Ir2NiCu2Al3 [Cmm2, No. 35], Pd dopant on a Ni site (PdNi), 1 in 4 | SevenNet-0 (machine-learned potential) | substitution energy -0.53 eV